First-principles data

[HSE06] Pca21-phase Hf0.5Zr0.5O2 doped with 3.12% La and 3.12% Al (cation-site basis) and containing 1.56% compensating O vacancies (O-site basis), stress-free, one quasi-random Hf15Zr15LaAlO63 cell, single domain, axis 1 the long one and 3 along the polarization as counted from fluorite (remark: not checked against measurements): second-order elastic constant C11 = 347 GPa, second-order elastic constant C22 = 369 GPa, second-order elastic constant C33 = 369 GPa, second-order elastic constant C23 = 117 GPa, second-order elastic constant C13 = 97 GPa, second-order elastic constant C12 = 129 GPa
[r²SCAN+rVV10//rev-vdW-DF2] the reaction acac* → CH3C(O)CHC(CH2)O* + H* on Sc/Si-terminated ScSi(010) (axes c < a < b), acac: acetylacetonate (remark: the same calculation in rev-vdW-DF2 missed its lab check; the program warned about an electronic state): transition-state energy relative to the adsorbed reactant = 0.70 eV
[ωB97M-V//ωB97X-D3(BJ)] the gas-phase dissociation RuCpH(CO)⁺ → RuCpH⁺ + CO (remark: not checked against measurements): energy of dissociation at 0 K = 1.83 eV
[rev-vdW-DF2//r²SCAN+rVV10] ruthenium (0001) surface, bare before adsorption, with 11.9 × 10¹⁴ N atoms/cm² adsorbed, removal of one surface atom as Ru(g), 0.76 nm² cell (remark: not checked against measurements; a rebuilt layer, which a real surface needn't reach; an upper bound): removal energy at the easiest site found, with any ligands taken from the surface = 8.51 eV
[r²SCAN+rVV10] Mo self-adatom on Mo(110) with 25 at.% Ti in the outermost layer (remark: not checked against measurements; the added element's arrangement is assumed): E_d (hopping, easiest direction) = 1.142 eV
[r²SCAN+rVV10//rev-vdW-DF2] surface-bound SiF3CH3 on (10-11)-oriented hexagonal MoSi2 with silicon termination (remark: the same calculation in rev-vdW-DF2 missed its lab check): adsorption energy E_ads (negative = bound) = -0.34 eV, ΔE_form (ref. CH4(g), SiH4(g), HF(g), H2(g)) = -4.46 eV
[r²SCAN+rVV10] clean TiN(100), inhibitor layer of butyltrihydroxysilane (bound by Si(nBu)(OH)3 → SiC4H11O3* + ½ H2), 1.78 nm² cell (remark: this method missed its lab check on layers' densities and losses; its electronic state is in doubt): saturation uptake per unit area, until sites run out or further molecules gain over 1.6 eV less than the first = 5.6 molecules per nm²
[r²SCAN with HSE06 band edges] corundum-type Ga2O3, scandium substitutional on gallium, in the growth that favours it most, with chemical potentials relative to the elements of -4.7 eV for Sc and -0.17 eV for Ga (remark: not checked against measurements): ΔE_f(q = 0) with the Fermi energy at the VBM = 0.53 eV, defect formation energy E^f for a mid-gap Fermi level = 0.53 eV
[PBEsol] amorphous SiO2 with 4.1 OH/nm², band of the antisymmetric deformation of CH3 bonded to C (mixed with the scissor of CH2 bonded to C and N; antisymmetric deformation of CH3 bonded to N; 7 modes per cell) at the reacting site before the step O-H* + O-Hf(NEtMe)3* → (O)2Hf(NEtMe)2* + HNEtMe (earlier: Hf(NEtMe)4 binds at O-H and loses NEtMe as HNEtMe), 1.5 nm² cell (remark: not checked against measurements; one small patch, and a learned potential made the glass): out-of-plane IR intensity per cell = 14 km/mol
[HSE06 on r²SCAN geometries] amorphous InGaZnO4 (cooled at 270 K/ps), O atom (bonded to 2 In, 1 Ga and 1 Zn; 3.93 Å from the defect) at interstitial H (charge -1; as H on metal; nearest metals In at 1.9 Å, In at 1.9 Å, Zn at 2.9 Å, Ga at 3.1 Å and Zn at 3.7 Å) (remark: such values missed their lab check; a learned potential made the glass; usually not the lowest form at this charge; the sign means little, as η is near 1): oxygen-17 quadrupolar coupling C_Q = -2.96 MHz
[r2SCAN] wurtzite AlN (space group P63mc), P migration by the interstitial mechanism, path: the lowest for long-range travel, charge -1 (remark: not checked against measurements): migration barrier = 1.45 eV, pressure derivative of the migration barrier, dE_m/dP = 0.5 Å^3, strain derivative of the migration barrier for biaxial strain in the (001) plane (tensile positive) = -68 meV/%, lower limit over orientations of the slope of hopping barrier versus tensile strain, uniaxial loading along [100] = -76 meV/%, max. dE_m/dε over orientations (uniaxial stress ∥ [100], tensile ε > 0) = 80 meV/%
[r²SCAN+rVV10 on rescaled r²SCAN geometries] Cu (space group Fm-3m), Cl_i migration (remark: not checked against measurements; the small cell strains the interstitial, raising its energy; the small cell strains the saddle, raising its energy): activation barrier for 3D migration neglecting zero-point vibrational energy = 0.34 eV, energy barrier to diffusion in 3D with zero-point vibrational energy from r2SCAN = 0.33 eV
[RPBE//rev-vdW-DF2] the reaction CHNH2* → NH2* + CH* on Ni/Si-terminated NiSi(111) (remark: not checked against measurements): surface reaction energy ΔE, each adsorbate in its own cell = -0.59 eV
[r2SCAN] polar orthorhombic (Pca21) HfO2 with Mg on 6.25% of the cation sites and compensating vacancies on 3.12% of the O sites, (111) film at +2% biaxial strain, one quasi-random Hf30Mg2O62 cell, single domain, axis 1 the long one and 3 along the polarization as counted from fluorite (remark: not checked against measurements): e33 = -0.81 C/m², e31 = -1.64 C/m², e32 = -1.25 C/m², e15 = -0.09 C/m², e24 = 0.70 C/m²
[HSE06+D3(BJ)] an S vacancy near the interface of amorphous HfO2 on monolayer MoS2, 1.5 Å into the monolayer MoS2 from interface 2, at a site bonded to 3 Mo, Fermi level at the VBM of monolayer MoS2, against orthorhombic S8 (remark: one site in one model; not checked against measurements): E^f (q = +1) = 3.35 eV, E^f (q = 0) = 3.53 eV, E^f (q = -2) = 6.97 eV
[r2SCAN] O vacancy in an Mo(110)–m-HfO2(010)–Mo(110) sandwich containing 5.6 surplus O atoms per nm², 6.8 Å from the electrode's outer plane at interface 1, in the monoclinic HfO2, at a site bonded to 4 Hf, 9.4×10¹³ per cm² (remark: one site in one model; not checked against measurements): E_form (E_F = electrode Fermi level, μ referenced to molecular O2) = 6.76 eV, E_scav(O), this site → interstitial in the electrode interior (negative = exothermic) = 5.91 eV, relocation energy of oxygen from this site to the nearest interface (negative if favorable) = 2.86 eV
[HISS] complex of one oxygen vacancy and one added hydrogen atom near the boundary between an amorphous Al2O3 film and bixbyite-phase In2O3(001), 0.1 Å into the amorphous Al2O3 from interface 1 (remark: one site in one model; includes a wider rearrangement of the stack; the passivant doesn't stay bonded at the defect; not checked against measurements): binding energy with respect to atomic H (positive = exothermic binding), q = +1 → +1 = 3.39 eV, energy released on binding a free H atom with the Fermi level at the bottom of the conduction band of bixbyite In2O3 = 2.83 eV
[scalar-relativistic CCSD(T)] neutral Ar atom interacting with a neutral Zr atom in vacuum, lowest electronic state found, relative to the separate atoms (remark: not checked against measurements): energy relative to the separated atoms at R = 1.4 Å = 29.71 eV, energy relative to the separated atoms at R = 1.5 Å = 20.79 eV, energy relative to the separated atoms at R = 1.6 Å = 14.62 eV, energy relative to the separated atoms at R = 1.8 Å = 6.988 eV, energy relative to the separated atoms at R = 2 Å = 3.275 eV, energy relative to the separated atoms at R = 2.2 Å = 1.585 eV
[r²SCAN+rVV10] amorphous TiO2 with 4.1 OH/nm², reaction O-[C5H13O2Si]* + MoO2Cl2 → O-MoOCl2(O[C5H13O2Si])* at a full inhibitor layer of trimethoxy(propyl)silane (bound by Si(nPr)(OMe)3 + H* → SiC5H13O2* + CH4O; 2.0 per nm²), 1.46 nm² cell (remark: not checked against measurements; one patch of a glass that a learned potential made): energy of the adsorbed products relative to the separated reactants = -0.55 eV
[rev-vdW-DF2] SiHN(C(CH3)(NCH3))(CH3) on a (0001)-oriented Co surface (remark: this method missed its lab check): ΔE_form (ref. CH4(g), NH3(g), SiH4(g), H2(g)) = 2.20 eV
[r²SCAN + T-matrix and Boltzmann transport] wurtzite GaN, copper substitutional on gallium, charge -1, 1 unpaired electron, no free-carrier scattering, 1e20 defects/cm³, averaged over directions (remark: this method missed its lab check on dopants that give free carriers; the defect's scattering is probably a little low; leaves out scattering by the defect's spin or reorientation): lattice thermal conductivity suppression (1 − κ_L/κ_L,0) at 300 K = 69 %, additional thermal resistivity at 300 K = 9.4 m K/kW
[r²SCAN+rVV10] acetylacetone (enol) adsorbed on chlorinated monoclinic HfO2(-111), with 2.3 terminal Cl and 6.9 bridging Cl per nm², coverage 0.76 per nm², intact (remark: not checked against measurements): adsorption energy (negative if bound) = -0.56 eV
[r2SCAN] amorphous In-Ga-O with In:Ga = 3:1, O atom (bonded to 3 In and 1 Ga at 1.91 to 2.34 Å), defect-free, quenched sample 2 (remark: such values missed their lab check; a learned potential made the glass): oxygen-17 quadrupolar coupling C_Q = 2.44 MHz, asymmetry parameter of the nuclear quadrupole interaction = 0.54
[r²SCAN on r²SCAN+rVV10 geometries] pristine (0001) facet of α-phase Al2O3, surface Al atom (bonded to 3 O, and to F of the adsorbate; 0.2 Å above the adsorbate-free surface's top heavy atom) beside intact adsorbed octafluorocyclobutane, coverage 0.73 per nm²: Q_Bader of Al (ground state) = 2.47 e, atoms-in-molecules (AIM) charge on Al with the core vacancy present and its charge counted = 2.95 e
[B2GP-PLYP-D3(BJ)//ωB97X-D3(BJ)] dissociative electron capture by gaseous RuI4 to give RuI3 + I⁻ (remark: not checked against measurements; the double hybrid and the other functionals disagree): E_th (thermochemical, 0 K) = -0.51 eV
[B2GP-PLYP-D3(BJ)//ωB97X-D3(BJ)] gas-phase ion-pair formation e⁻ + GeCpMe3 → GeCpMe2⁺ + CH3⁻ + e⁻ (remark: not checked against measurements): E_th (thermochemical, 0 K) = 9.10 eV
[PBEsol on r²SCAN geometries] amorphous Ta50Si20N30 with one Ta atom replaced by Au, mean over sites (remark: not checked against measurements; a learned potential made the glass; only 1 site gave a value; sites were chosen for an easy hop of the host's atom): migration barrier into a neighboring Ta vacancy = 0.98 eV, activation energy of the vacancy hop relative to that of Ta itself (difference in barriers minus vacancy binding) = -1.26 eV
[r²SCAN molecular dynamics] bare NiO(100), recoil ejection of O from the surface, kick along the outward normal to the O atom, which has 5 O-Ni bonds to the surface and is outermost, 1.38 nm² cell at 0 K, one trajectory after a recoil of 7.579 eV: local moment μ_O (within atomic spheres, t = 67.01 fs) = 1.28 μB, local moment μ_O (within atomic spheres, t = 88.01 fs) = 1.35 μB
[r2SCAN] Ca-doped m-ZrO2 (P21/c), 3.12 cat% Ca, with 1.56% compensating O vacancies, clamped to the polar phase's (001) plane at 0% biaxial strain, in its own lowest orientation, one quasi-random Zr31CaO63 cell (remark: not checked against measurements): calculated bandgap (counting any defect levels) = 4.18 eV
[LDA on r²SCAN geometries] BN (space group P63mc), inversion domain boundary of Holt's type on (10-10) (remark: not checked against measurements): planar fault energy = 5372 mJ/m²
[rev-vdW-DF2] the reaction SiBrI2* → SiBrI* + I* on Si-terminated TaSi2(10-12) (remark: this method missed its lab check): transition-state energy relative to the adsorbed reactant = 0.08 eV
[r²SCAN+rVV10] single As adatom on uncoated InAs(110) (remark: this method missed its lab check on barriers; a lower route may have been missed; probably depends on the cell's size): E_d (hopping, easiest direction) = 0.916 eV